Simulation summary

We ran BLYP on Gd3Ga5O12 (space group Ia-3d) and found that its longitudinal wave velocity vl is 6.01 km/s, its shear wave velocity is 3.35 km/s and its Debye temperature is 477 K. Experiment gives Gd3Ga5O12 (Ia-3d) a longitudinal speed of sound of 6.4 km/s (garnet, single crystal, 293 K, Hill average of single-crystal constants, adiabatic, ultrasonic pulse), a transverse speed of sound of 3.528 km/s (garnet, single crystal, 293 K, Hill average of single-crystal constants, adiabatic, ultrasonic pulse) and a Debye temperature of 515 K (garnet, from elastic constants). When iridium is calculated with r2SCAN+rVV10, the longitudinal wave velocity vl is 5.64 km/s, the shear wave velocity is 3.30 km/s and the Debye temperature is 450 K. Experiment gives it a longitudinal speed of sound of 5.38 km/s (298 K), a transverse speed of sound of 3.14 km/s (cubic, 0 K) and a Debye temperature of 420 K (cubic). We ran r2SCAN+D4 on columbium and found that its longitudinal wave velocity vl is 4.95 km/s, its shear wave velocity is 1.69 km/s and its Debye temperature is 206 K. In the lab, Nb (Im-3m) shows a longitudinal speed of sound of 5068 m/s (293 K), a transverse speed of sound of 2100 m/s, or 2.1 km/s (bcc) and a Debye temperature of 276 K (calorimetric, limit T to 0 K). When tetragonal PtHg₂ (space group P4/mmm) is calculated with vdW-DF2, the longitudinal wave velocity vl is 2.31 km/s, the shear wave velocity is 0.916 km/s and the Debye temperature is 98.0 K. As measured, PtHg2 (P4/mmm) has a Debye temperature of 167 K (tetragonal, from recoil-free fraction, two-phase HgPt + Hg2Pt sample, 199Hg Mössbauer spectroscopy).